When Rb2TlInH4 (Amm2) is calculated with hybrid DFT (HSE06), the calculated bandgap energy is 1.01 eV. When Y2BiAs (R-3m) (compare: mixture) is calculated with DFT (PBEsol), the GGA-PBEsol atomic volume is 26.83 Å³/atom and the PBEsol formation enthalpy ΔHf at 0 K is -1.259 eV atom⁻¹. When Re6BeB2 (P6222) is calculated with DFT (r2SCAN), the average volume per atom is 11.7 Å³/atom. We ran DFT (r2SCAN) on orthorhombic V₂W₁₅P₃ (Amm2) and found that its ΔEf is -0.19 eV atom⁻¹. We ran DFT (r2SCAN) on chalcopyrite AgGaSe₂ and found that its density is 5.60 g/cc, its signed distance to the hull of all other phases (positive above) is -39 meV per atom and its E_coh is 3.23 eV atom⁻¹. In the lab, it shows a density of 5.84 g/cm³ (chalcopyrite, X-ray) and a cohesive energy of 3.651 eV per atom (mass spectrometry). When tetragonal NaLiSnTe₂ (P4/nmm) is calculated with r2SCAN+rVV10, the average volume per atom is 27.8 Å³/atom. We ran r2SCAN+rVV10 on orthorhombic AgAuSe (Fddd) and found that its average volume per atom is 22.5 Å³/atom. When MnFeB2 (Pmc21) is calculated with DFT (r2SCAN), the average volume per atom is 8.3 Å³/atom.